Simulation summary

Compound, System, Functional, Remark, Vacuum level offset ΔE_vac (positive polar face minus negative polar face) [eV]
a free-standing (001) film of 2 cation layers cut from polar orthorhombic (Pca21) ZrO2, "polar axis c, with 2 H2O taken up on each face per 27 Å² cell", r2SCAN+rVV10, not checked against measurements; it may have no barrier to the lower form; sensitive to the arrangement of H; only metastable, -0.26
a free-standing (0001) film of 6 cation layers cut from wurtzite (P63mc) GaN, "2×2 cell, with 1 × (OH⁻ added on the positive face and H⁺ added on the negative face) per 35 Å² cell", PBEsol on r2SCAN+rVV10 geometries, "not checked against measurements; unsure, as the film's gap is nearly or fully closed in r2SCAN+rVV10; without spin, though a triplet is lower in r2SCAN+rVV10; it may have no barrier to the lower form; sensitive to the arrangement of H; only metastable", -2.25
unsupported 8-cation-layer (101) slab cleaved from ferroelectric o-Hf0.5Zr0.5O2 (Pca21), "polarization along c, alternating Hf/Zr cation planes, biaxially strained by -3%, bare surfaces", r2SCAN+rVV10, not checked against measurements; it may have no barrier to the lower form; only metastable, -2.49